ωB97M-V//r2SCAN+rVV10 predicts that the reaction O-H* + Hf(NEtMe)4 → O-Hf(NEtMe)3* + HNEtMe (Hf(NEtMe)4 = tetrakis(ethylmethylamido)hafnium) at a full inhibitor layer of (dimethylamino)trimethylsilane (bound by SiMe3(NMe2) + H* → SiC3H9* + C2H7N; 2.5 per nm²), less one molecule per cell, on a-HfO2 (6.7 OH/nm²) (1.19 nm² cell) (remark: not checked against measurements; crowded by its periodic images; one patch of a glass that a learned potential made; the top may be a constrained point on the way into the layer) has an activation barrier (from the adsorbed state) of 0.50 eV. r2SCAN+rVV10 predicts that the etch step CH3F(g) → CH3 (on 3 Mo) + F (on 3 Mo) (CH3F breaking its C-F bond) on clean Mo(110) (1.12 nm² cell) has a zero-point correction to the transition-state energy (relative to the separated reactants) of -0.13 eV and a zero-point correction to the reaction energy (from the separated reactants to the product) of -0.10 eV.